Within DFT-r2SCAN, CoPTe(010) in No. 29 (film thickness 17.4 Å) is found to have a conduction band minimum below the vacuum level of 4.6 eV.
Within DFT-r2SCAN, the (11-20) surface of Sc2TeSe in R-3m (13.8 Å film) is found to have a density of states within about 0.2 eV of the Fermi energy of 0.613 states/eV per atom.
Bi substituting for Mn in MnAl in Pm-3m (1 in 16) was studied in DFT-PBEsol, where its substitution energy equals 3.7 eV.
P substituting for C (site 2 of 3) in Ta4TiC5 in R-3m (1 in 20) was studied in DFT-PBEsol, where its density of states within about 0.4 eV of the Fermi energy equals 0.299 states/eV per atom.
Hf at the Ti position (next to 4 Co, 6 Ti and 4 W) in Ti4WCo3 in No. 123 (1 out of 16) was studied in r²SCAN+SOC (remark: doubtful: it includes the strain energy of another functional's geometry), where its substitution energy equals 0.4 eV.
A neutral native S interstitial in TiSnTaS6 in No. 8 (supercell size: 27 atoms) was studied in v2-sregTM, where its density of states within about 0.4 eV of the Fermi energy equals 0.362 states/eV per atom.
Neutral In on the Ga site in Ba3In3Ga2 in No. 194 (pure-element reservoirs, 32-atom supercell) was studied in optPBE-vdW (remark: doubtful: it includes the strain energy of another functional's geometry), where its formation energy equals 0.0 eV.
Within SCAN+rVV10, Ag3GaBi3S8 in No. 166 is found to have a density of states within about 0.4 eV of the Fermi energy of 0.272 states/eV per atom.
The (101) surface of Ba3Mg2 in P4/mmm (4.2 Å film) was studied in DFT-HSE06, where its density of states within about 0.2 eV of the Fermi energy equals 1.464 states/eV per atom.
Neutral Si on the Cu site in ZrNbCu2Si4 in No. 99 (supercell size: 32 atoms) was studied in DFT-r2SCAN, where its average outward displacement of the defect's nearest neighbors equals 0.021 Å and its maximum host-atom displacement Δr_max equals 0.121 Å.
MoCr4(100) in No. 87 (film thickness 12.9 Å) was studied in MS0, where its calculated VBM–CBM gap equals 0.0 eV.
Within DFT (LDA), Zn at the Ag position in BaAg2 in No. 65 (1 out of 16) (remark: doubtful) is found to have a density of states within about 0.4 eV of the Fermi energy of 0.436 states/eV per atom.
Within DFT-r2SCAN, neutral Sc on the Co site in ScCoNiGa in No. 216 (supercell size: 32 atoms) is found to have an average outward displacement of the defect's nearest neighbors of 0.122 Å and a maximum host-atom displacement Δr_max of 0.127 Å.
Within DFT-r2SCAN, As at the C position (site 6 of 6) in GeSi3C3Sn in No. 1 (1 out of 12) is found to have a substitution energy of 0.6 eV.
Within DFT-r2SCAN, HfCoGe(100) in No. 62 (film thickness 9.6 Å) is found to have a density of states within about 0.2 eV of the Fermi energy of 0.551 states/eV per atom.
In3Al2AsSb4(100) in No. 5 (film thickness 19.8 Å) was studied in mBEEF, where its E_vac − E_VBM equals 5.0 eV.
Within HISS, In5Al3P3As5 in No. 6 is found to have a calculated widest band gap in the vicinity of the Fermi level of 2.027 eV and a calculated electronic gap between occupied and empty levels of 2.027 eV.
Ti2TaRu3(010) in No. 65 (film thickness 6.5 Å) was studied in GAM, where its WF equals 4.3 eV.
Within DFT-HSE06, a neutral Ca-site vacancy in Ca2Zn3InGa4 in No. 115 (pure-element reservoirs, 30-atom supercell) (remark: doubtful: it includes the strain energy of another functional's geometry) is found to have a formation energy of 2.9 eV.
Zr at the Sc position in ScAu2AgGa2 in No. 164 (1 out of 6) was studied in DFT-r2SCAN, where its a-axis lattice constant equals 4.451 Å, its unit cell dimension c equals 6.188 Å, its mean distance between the dopant and its 14 nearest neighbours equals 3.015 Å and its relative change in volume per atom equals 0.097 %.
Within DFT-r2SCAN, CaLaGaS4 in P21/m is found to have a formation energy from the elements of -1.9 eV per atom.
Pb at the In position in LaNi2In in No. 51 (1 out of 8) was studied in MACE-MPA-0 (machine-learned potential), where its substitution energy equals 0.3 eV.
Within DFT (LDA), a neutral La-site vacancy (6-fold site) in La2CN3Cl in No. 65 (pure-element reservoirs, 28-atom supercell) (remark: doubtful: it includes the strain energy of another functional's geometry) is found to have a formation energy of 6.9 eV.
Within DFT-PBEsol, Cu at the Cd position in CdAs2 in No. 98 (1 out of 8) is found to have a substitution energy of 1.0 eV.